DFT results

1. RbTlTe in R3m: LDA theoretical smallest direct gap 1.619 eV
2. Y₂ScAg₃O₆ in C2/m: MACE-MPA-0 (machine-learned potential) Voigt–Reuss–Hill shear modulus 31.25 GPa, polycrystalline Young's modulus (Hill) 84.82 GPa, Hill-averaged Poisson ratio 0.357, isotropic aggregate VP 5.056 km/s, polycrystalline shear wave velocity 2.384 km/s, Debye temperature from elastic wave velocities 315.9 K
3. TiAuZnGa in Pmmm: r2SCAN+SOC ΔEf -0.4 eV/atom
4. Pd₂AuSn₂ in P-3m1: r²SCAN average volume per atom 20 A^3/atom
5. YPdGa₂Al₄ in P4/mmm: MACE-MPA-0 (machine-learned potential) (remark: without LO-TO splitting) highest phonon wavenumber at q = 0 (without LO–TO splitting) 302 cm⁻¹
6. Cu₂SbTe in Amm2: PBEsol ΔEf 0.0 eV/atom
7. RbCaIrH₆ in F-43m: LDA hole conductivity effective mass (directional harmonic mean) 6.186 m0, Voigt–Reuss–Hill shear modulus 11.63 GPa, polycrystalline Young's modulus (Hill) 31.92 GPa, C11 70.90 GPa, C12 27.28 GPa
8. Nb₂SO₃ in Pm: LDA (remark: doubtful: it includes the strain energy of another functional's geometry) ΔEf -2.4 eV/atom
9. MgCd₂HgS₄ in I-42m, (001)-plane biaxial strain: -1%: r²SCAN (remark: without LO-TO splitting) highest phonon wavenumber at q = 0 (without LO–TO splitting) 350 cm⁻¹
10. SrPtSeO6 in P312: PBEsol theoretical smallest direct gap 2.254 eV
11. HfW in P4/nmm: r²SCAN electron-phonon resistivity at 300 K 53 μΩ cm
12. Ba₃NF₃ in Pm-3m: PET-MAD-S 1.6 (machine-learned potential) isotropic aggregate VP 4.317 km/s, polycrystalline shear wave velocity 2.401 km/s, Debye temperature from elastic wave velocities 276.0 K
13. Zr₂VC in P-6m2: r2SCAN+SOC ΔEf -0.3 eV/atom
14. Al₄PAs₂Sb in R3m: LDA hole conductivity effective mass (directional harmonic mean) 0.255 m0
15. BaW₂S₆ in C2/m: HISS+SOC (remark: without LO-TO splitting) highest phonon wavenumber at q = 0 (without LO–TO splitting) 451 cm⁻¹
16. Cu₂HgTiSe₄ in I-42m: HSE06 theoretical energy band gap 1.0 eV
17. MgMn₆Se₅Te₂ in R3m: MACE-MPA-0 (machine-learned potential) (remark: not the ground state) incompressibility 41 GPa
18. YLuTaAsO₈ in I-4m2: DD-RSH-CAM theoretical energy band gap 7.7 eV
19. Co₃Zn in P4/mmm: r²SCAN DOS within ~0.2 eV of EF 0.526 states/eV per atom, mean carrier speed at the Fermi energy 4.416 10⁵ m/s, spin polarisation near the Fermi level -53.14 %, maximum local spin moment 1.918 μ_B
20. Cs₂AsF₅ in I4mm: LDA (remark: without LO-TO splitting) highest phonon wavenumber at q = 0 (without LO–TO splitting) 596 cm⁻¹
21. La₃YIn₄O₁₂ in Pm: PBEsol isotropic aggregate VP 5.741 km/s, polycrystalline shear wave velocity 2.867 km/s, Debye temperature from elastic wave velocities 400.7 K
22. CsRbLi2ZrSe4 in P2: HSE06 ΔEf -1.5 eV/atom
23. NbRuPdCu in Pmmm: TM ΔEf -0.2 eV/atom
24. RbGaH₄ in F-43m, (111)-plane biaxial strain: -0.5%: PBEsol static εr 6